Simulation summary

La2SnS5 (Pbam), (010) surface, ending in S over La
functional: r²SCAN
surface energy γ: 0.83 J/m2